Simulation summary

DFT-PBEsol predicts that Al2PSb (R3m) has a ΔE$_{f}$ of -0.26 eV/atom.